Calculated properties

At the r2SCAN level, an ordered alloy with calcium at a site fraction x = 1/16 on the molybdenum sublattice of molybdenum (Mo) (space group Im-3m) (uncharged Mo15Ca ordered cell, symmetry Pm-3m, pulled along [100] under uniaxial stress) shows a strain energy at 1% tensile strain of 1.7 meV per atom, a strain energy at 2.5% tensile strain of 10.2 meV per atom, a strain energy at 5% tensile strain of 38.5 meV per atom, a strain energy at 7.5% tensile strain of 80.8 meV per atom, a strain energy at 10% tensile strain of 133.4 meV per atom and a strain energy at 12.5% tensile strain of 192.2 meV per atom.

According to r2SCAN, cubic vanadium metal (V) (space group Im-3m) (tensile loading in the [111] direction, uniaxial stress state) (remark: past the first instability in r2SCAN) has a strain energy at 27.5% tensile strain of 246.3 meV per atom, a strain energy at 30% tensile strain of 297.8 meV per atom, a strain energy at 32.5% tensile strain of 352.0 meV per atom, a strain energy at 35% tensile strain of 408.3 meV per atom, a strain energy at 37.5% tensile strain of 465.7 meV per atom and a strain energy at 40% tensile strain of 523.0 meV per atom.

According to r2SCAN, LiNbO3 (space group R3c) (LiNbO3-type structure, in hydrostatic tension) (remark: past the first instability in r2SCAN) has a deformation energy at mean linear strain εm = 4% of 42.7 meV per atom.